Computed values

When a Ge_N center in β-trisilicon tetranitride (charge +3, on the N site with 3 Si at 1.73 to 1.74 Å, atom: N with 4 Si at 1.85 to 1.87 Å, 4.5 Å from the defect) is calculated with HSE06 ΔSCF on r²SCAN geometries (remark: such values missed their lab check), the core-level N 1s binding-energy shift (relative to the same site in the perfect crystal) is 2.96 eV and the core-level N 1s binding-energy shift (relative to the mean over N's sites in the perfect crystal) is 3.06 eV. When an N atom (in a molecule with no bond to the surface; bonded to 2 H and C; accepting an H bond from O, donating an H bond to O) of intact adsorbed BuNH2 on (101) face of alpha-cristobalite SiO2 carrying 4.9 hydroxyls per square nanometre as single silanols (at a coverage of 0.61/nm²) is calculated with r²SCAN ΔSCF on r²SCAN+rVV10 geometries (remark: not checked against measurements), the core-level N 1s binding-energy shift (relative to N bonded to 2 H and C in gaseous BuNH2) is 0.58 eV, the initial-state part of the N 1s shift (relative to N bonded to 2 H and C in gaseous BuNH2) is 1.54 eV and the final-state (screening) part of the N 1s shift (relative to N bonded to 2 H and C in gaseous BuNH2) is -0.96 eV. When an N atom (bonded to 2 C, and to Hf of the surface) of intact adsorbed pyridine on amorphous HfO2 with 6.7 OH per nm² (coverage 0.84 per nm²) is calculated with r²SCAN ΔSCF on r²SCAN+rVV10 geometries (remark: not checked against measurements; one small patch, and a learned potential made the glass), the core-level N 1s binding-energy shift (relative to N bonded to 2 C in gaseous pyridine) is -0.32 eV, the initial-state part of the N 1s shift (relative to N bonded to 2 C in gaseous pyridine) is 1.17 eV and the final-state (screening) part of the N 1s shift (relative to N bonded to 2 C in gaseous pyridine) is -1.49 eV.